First-principles data

PET-MAD-S 1.6 (machine-learned potential) predicts that aluminum tantalate (P1, no. 1) (Cm order with 62% unlike pairs) has an E − E(Cmc21 ordering) of -51.31 meV atom⁻¹.